Calculated properties

ordered NbSe0.5S0.5 (No. 8), -1% biaxial strain in the (001) plane | r2SCAN | volume 16.6 Å^3/atom
Cu1 Ni1 Ti4 (No. 123) | HISS | volume 14.8 Å^3/atom